| compound | system | method | remark | isotropic ⁶⁹Ga hyperfine coupling [MHz] | principal ⁶⁹Ga hyperfine value (smallest in size) [MHz] | principal ⁶⁹Ga hyperfine value (middle in size) [MHz] | principal ⁶⁹Ga hyperfine value (largest in size) [MHz] |
|---|---|---|---|---|---|---|---|
| a-InGaZnO4 (cooling rate 270 K/ps) | Ga atom (neighbours O at 1.83, 1.87, 1.89 and 1.90 Å; nearest metal Zn at 2.94 Å; 4.63 Å from the defect) at an O vacancy (charge +1; the missing O was bonded to 1 In, 1 Ga and 2 Zn; nearest metals Ga at 1.8 Å, In at 2.1 Å, Zn at 2.3 Å, Zn at 2.5 Å and In at 3.6 Å) | LAK on r2SCAN geometries | not checked against measurements; a learned potential made the glass; the isotropic part lacks core polarization; this form is never the stable one in HSE06 | 62.2 | 58.3 | 58.5 | 69.7 |